DFT results

Crystal; Case; Method; Remark; Mean size of the quadrupole coupling C_Q of ⁶⁷Zn (over all) [MHz]; Mean size of the quadrupole coupling C_Q of ⁶⁷Zn (over the 22 bonded to 4 O) [MHz]
low-density amorphous structure of InGaZnO4 at 4.75 grams per cubic centimetre; 24 Zn atoms, quenched structure 4, no defects; r²SCAN with semicore states; "such values missed their lab check; a learned potential made the glass"; 27.8; 25.7